Simulation summary

Formula; Symmetry; System; Theory; Remark; Result
pristine Mo(110) slab; -; band of the symmetric C-H stretch of CH3 bonded to C (one mode per cell) at the reacting site after the step Pt(MeCp)Me3 → Pt(MeCp)Me2* + Me*, cell area 1.1 nm²; PBEsol; "such values missed their lab check in r2SCAN+rVV10; other bonds also changed, which the equation doesn't show; the product may have lower forms"; wave number (harmonic) 2900 cm-1
clean Si(100)-p(2×2) buckled-dimer surface after addition of 5.1 H atoms per nm²; -; recoil ejection of H from the surface, outermost H atom with 1 H-Si bond to the surface, recoil along the outward surface normal, 1.18 nm² cell, 0 K; RPBE on r2SCAN geometries; the same calculation in r2SCAN missed its lab check on differences between elements' cohesive energies; unrelaxed removal energy of neutral H (all atoms fixed) 3.35 eV
pristine MgO (100) facet; -; "N atom (in a molecule with no bond to the surface; bonded to 2 C and Hf; one of 3 alike) of intact adsorbed HfCp(NMe2)3, adsorbate coverage of 0.71 per nm²"; r2SCAN on r2SCAN+rVV10 geometries; -; "N Bader charge (ground state) -1.31 e; Q_Bader of N (final state, incl. core-hole charge) -1.21 e; extra electrons in the adsorbate's Bader volumes with the core hole relative to the ground state (overestimate of charge transfer) 0.11; difference between the highest and lowest initial-state N 1s shifts of like atoms 0.11 eV"
ordinary bond between two As atoms in the near-interface region of Al2O3 on (001)-oriented, As-terminated In0.5Ga0.5As; -; 1.2 Å into the In0.5Ga0.5As from interface 2, the lower As-terminated (001) face of In0.5Ga0.5As against Al2O3, total charge 0, reaction: among the atoms of As-As + HF, a step that breaks As-H, As-As and Al-F and forms As-As, As-H, Al-O, Al-F, O-Al and Al-F; r2SCAN+rVV10 + transition-state theory with a kT/h prefactor; "one path at one site in one model; a more direct path may be much lower; not checked against measurements"; "log10 of the zero-point-energy-corrected forward reaction frequency in Hz (s⁻¹) at 125 °C -2.9; log10 of the zero-point-energy-corrected forward reaction frequency in Hz (s⁻¹) at 400 °C 3.8; log10 k_r (s⁻¹, ZPE-corrected, T = 125 °C) -14.9; log10 k_r (s⁻¹, ZPE-corrected, T = 400 °C) -3.3"
amorphous In-Ga-Zn oxide (In:Ga:Zn = 1:3:6); -; "O atom (bonded to 2 Ga and 2 Zn; 3.66 Å from the defect) at an O vacancy (charge 0; the missing O was bonded to 1 Ga and 3 Zn; nearest metals Zn at 1.5 Å, Ga at 2.2 Å, Zn at 2.4 Å, Zn at 2.6 Å and Ga at 3.1 Å)"; LAK on r2SCAN geometries; "such values missed their lab check; a learned potential made the glass; it may ionize in a larger cell"; ¹⁷O quadrupole coupling C_Q (eQV_zz/h) 3.56 MHz
distorted, bare (100) slab of cubic TaN; -; Cl atom (bonded to Si) of intact adsorbed Si2Cl6, adsorbate coverage of 0.65 per nm²; r2SCAN ΔSCF on r2SCAN+rVV10 geometries; "not checked against measurements; the thin slab distorts; the surface is metastable, as it has a lower form; partly dissociated, with a bond stretched by over 18%; the slab is probably too thin, so it may be 0.4 eV off; a charge-transfer final state, so the main line may lie higher"; "Cl 2p3/2 binding energy shift relative to Cl bonded to Si in gas-phase Si2Cl6 (work function of the adsorbate-free surface added) -3.34 eV; Cl 2p3/2 BE shift due to final-state effects, referenced to Cl bound to Si in Si2Cl6 vapor (WF of the adsorbate-free surface added to the BE) -2.03 eV"
As2Se3 (amorphous); -; one He atom; r2SCAN on r2SCAN+rVV10 geometries; "not checked against measurements; a learned potential made the glass"; solution energy E_sol at the lowest-energy site (gas-phase reference, negative = bound, median over 5 simulation cells) 0.06 eV
(CH3)2NNH2 on Me-amd-precovered Rh(111) (2.5 Me-amd/nm²); -; 1.57 nm² cell, Me-amd: N,N'-dimethylacetamidinate; RPBE//rev-vdW-DF2; "the same calculation in rev-vdW-DF2 missed its lab check on clean surfaces; the clean surface's cell may differ in width"; adsorption energy relative to that on the clean surface (positive = destabilized) 1.42 eV
GaP (gallium(III) phosphide); F-43m, #216; Ga-site Si impurity at the Lomer edge dislocation with P core, Burgers vector 1/2⟨110⟩, line along ⟨110⟩, glide plane (001), core structure: 5/7 ring, one defect per 15.4 Å of line; r2SCAN; "this method missed its lab check in Si; includes the potential of a charged line, which depends on the cell; the crystal between the cell's cores is strongly sheared"; defect–dislocation interaction energy at defect charge q = +1, with attraction counted as positive 0.27 eV
the reaction Al(N(CH3)2)3* + NiCl2* → Al(N(CH3)2)3Cl* + NiCl* on Al-terminated Ni2Al3(10-11); -; -; rev-vdW-DF2; this method puts whole depositions too far uphill; reaction energy at infinite separation of the adsorbed species 0.11 eV
Co substitution for Al at the coincidence-lattice interface between NiAl(110) and O-terminated α-quartz SiO2(0001); -; one solute per 1.74 nm² of interface, lattice-matched at 15:8 surface cells with a 30° twist, mismatch strain of 2.9% and 0.8% taken up by SiO2; r2SCAN; "not checked against measurements; an idealized interface, with no sites tried inside the SiO2; the partner has distorted; the conductor would break within itself first; the fracture surfaces are metastable; the bare oxygen-rich face may have a lower form"; E_seg,FS (substitutional site in bulk NiAl, solute on the NiAl fracture surface, negative if favourable) -0.60 eV
4H-carborundum; -; S atom occupying a C lattice site paired with the C self-interstitial (S_C–C_i), 4H polytype, charge +1, C1 symmetry, local vibrational mode: the 2nd highest of 2 found about its light atoms, mainly a stretch of Si-C; r2SCAN; may lie within the host's longitudinal optical band; "fraction of the mode's kinetic energy localized on the defect's C atom 0.29; fractional contribution to the mode kinetic energy from one C neighbor 1.42 Å from the defect's C 0.23; fraction of the mode's kinetic energy on a nearby C atom 0.12; kinetic energy distribution (KED) fraction for one silicon atom 1.72 Å from the defect's carbon 0.12; inclination to the c axis of the motion of the carbon atom in the defect 56 deg"
CdTe (cadmium(II) telluride); -; Na atom occupying a Cd lattice site paired with a H interstitial (Na_Cd–H_i), charge 0, C3v symmetry, local vibrational mode: the 2nd highest of 4, a bend or wag of H across its bond to Te, 2-fold degenerate; r2SCAN; -; "H→D isotope shift of the defect's harmonic vibrational frequency -107.8 cm-1; ν(H)/ν(D) (harmonic, H → D at the defect) 1.396"
reaction HfH(NH2)CpCl2* → HfH(NH2)CpCl* + Cl* on Hf/N-terminated HfN(100); -; -; optB88-vdW//rev-vdW-DF2; the same calculation in rev-vdW-DF2 missed its lab check; E_a from the adsorbed reactant 0.27 eV
amorphous indium zinc oxide with an atomic In:Zn ratio of 2:1; -; "In atom (bonded to 4 O and 1 H; to 5 O without the defect; 2.08 Å from the defect) at an O vacancy holding two H (charge +2; as one H on metal and a hydroxyl; the missing O was bonded to 3 In and 1 Zn; nearest metals In at 2.1 Å, In at 2.1 Å, In at 2.6 Å, Zn at 2.9 Å and In at 3.2 Å)"; LAK on r2SCAN geometries; "such values missed their lab check, which had only other elements; a learned potential made the glass"; ¹¹⁵In quadrupole coupling C_Q (eQV_zz/h) -159 MHz
h-BN; P63/mmc; Mg on B's site next to interstitial H, at the measured lattice, charge -1, spin 1/2, about Cs symmetry; PBEsol on HSE06 geometries; this charge is never the stable one; "integrated spin density summed over all B sites 0.62 electrons; integrated spin density summed over all H sites 0.00 electrons; integrated spin density summed over all Mg sites 0.17 electrons; integrated spin density summed over all N sites 0.21 electrons"
layered hexagonal (held flat) GaN with Zn on 8.33% of the cation sites and Ge on 8.33% of the cation sites; -; stress-free, one quasi-random Ga40Zn4Ge4N48 cell; PBEsol; not checked against measurements; total energy relative to the wurtzite structure 431.2 meV per formula unit
OH-terminated α-cristobalite SiO2(101) with 4.9 OH nm⁻² as single silanols; -; "reaction O-ZrCl(OH)2* + H2O → O-Zr(OH)3* + HCl (co-reactant's ligand exchange; following O-H* + ZrCl4 → O-ZrCl3* + HCl and then O-ZrCl3* + H2O → O-ZrCl2(OH)* + HCl and then O-ZrCl2(OH)* + H2O → O-ZrCl(OH)2* + HCl; the grafted Zr is bonded to one O and one OH of the surface), 1.63 nm² supercell"; transition-state theory on HSE06-D3(BJ)//r2SCAN+rVV10; "r2SCAN+rVV10 missed its lab check on barriers; the products lie above the transition state; the saddle may be that of another motion"; "log10 of the reaction rate per free site (s⁻¹) from the gas phase at 1 Torr and 100 °C 1.5; log10 of the reaction rate per free site (s⁻¹) from the gas phase at 1 Torr and 200 °C 1.8; log10 of the reaction rate per free site (s⁻¹) from the gas phase at 1 Torr and 300 °C 2.1; log10 of the reaction rate per free site (s⁻¹) from the gas phase at 1 Torr and 400 °C 2.2; log10 of the rate constant (s⁻¹) for reaction from the adsorbed state at 100 °C 3.3; log10 of the rate constant (s⁻¹) for reaction from the adsorbed state at 200 °C 5.3"
reaction AlH(CH3)2* → Al(CH3)2* + H* on Al-terminated γ-TiAl(110) precovered with 7.3 I per nm²; -; surface cell area 1.37 nm²; optB88-vdW//rev-vdW-DF2; "the same calculation in rev-vdW-DF2 missed its lab check on clean surfaces' barriers; the layer has a lower arrangement that the search missed; the surface itself rearranges; counts from the reactant's rearranged layer; the search may have missed a lower arrangement of the layer; may include a further rebuilding of the surface; the barrier may be too low, as DFT didn't follow the whole path; any barrier to entering the layer is left out"; E_TS relative to the gas-phase reactant -0.75 eV
the reaction HCOOH* → HCO* + OH* on Ru(0001) precovered with 1.9 (MeCp) per nm²; -; 1.59 nm² cell; r2SCAN+rVV10//rev-vdW-DF2; "the same calculation in rev-vdW-DF2 missed its lab check on clean surfaces' barriers; any barrier to entering the layer is left out"; E_TS relative to the gas-phase reactant -0.69 eV
pristine AlN (10-10) facet; -; "C atom (in C4H12N2Sn; bonded to 3 H and N; C-N 1.44 Å; one of 2 alike) of reacted Sn(NMe2)4 (split into C4H12N2Sn (on Al and N), C2H6N (on Al and N) and C2H6N (on Al)), adsorbate coverage of 0.59 per nm²"; HSE06 ΔSCF on r2SCAN+rVV10 geometries; "not checked against measurements; other products may be lower"; C 1s CLS w.r.t. C coordinated to 3 H and 1 N in a free Sn(NMe2)4 molecule -1.31 eV
underdense amorphous InGaZnO4 of density 4.75 g/cm³; -; "In atom (neighbours O at 2.09, 2.13, 2.20 and 2.36 Å; H at 2.02 Å; nearest metal Ga at 3.01 Å; 1.76 Å from the defect) with the most spin in its sphere at an O vacancy holding one H (charge 0; as H on metal; the missing O was bonded to 3 In; nearest metals In at 1.8 Å, In at 2.0 Å, In at 2.2 Å, Zn at 3.1 Å and Zn at 3.3 Å)"; LAK on r2SCAN geometries; "a learned potential made the glass; it may ionize in a larger cell; this form is never the stable one in HSE06"; "N_s↑ − N_s↓ in the atom's PAW sphere 0.087 electrons; p component of the local spin magnetization in the PAW sphere 0.062 electrons; net spin of d character in the atom's projector augmented-wave sphere 0.005 electrons"
non-crystalline In–Ga–Zn oxide with [In]:[Ga]:[Zn] = 3:1:1; -; "O atom (bonded to 2 In and 2 Zn; 3.54 Å from the defect) at an O vacancy holding one H (charge -1; as H on metal; the missing O was bonded to 2 In and 2 Zn; nearest metals Zn at 1.7 Å, In at 1.9 Å, Zn at 2.2 Å, In at 2.4 Å and Zn at 3.3 Å)"; r2SCAN; "such values missed their lab check; a learned potential made the glass; it may ionize in a larger cell; metals trap two of the electrons, and in HSE06 such forms are almost never as stable as charge +1; the sign means little, as η is near 1"; "¹⁷O quadrupole coupling C_Q (eQV_zz/h) 2.89 MHz; EFG tensor asymmetry 0.94"
hydroxylated α-Al2O3(0001), with 15.3 bridging OH per nm²; -; "reaction O-Co(C5H5)* + H2O → O-Co(OH)* + CpH (co-reactant's ligand exchange; following O-H* + CoCp2 → O-Co(C5H5)* + CpH; the grafted Co is bonded to one O and two OH of the surface), 1.37 nm² cell"; RPBE//r2SCAN+rVV10; "r2SCAN+rVV10 missed its lab check on barriers; a higher saddle may lie on the way; the reference surface isn't in its lowest form; the reference surface relaxed to a lower form; the surface rearranged as it relaxed"; "activation barrier relative to the adsorbed state 1.21 eV; transition state energy with respect to the isolated reactants 0.97 eV; ΔE‡_rev (adsorbed products) 0.36 eV; energetic span of the reaction path, desorption included (largest rise from any state to a later one) 1.21 eV"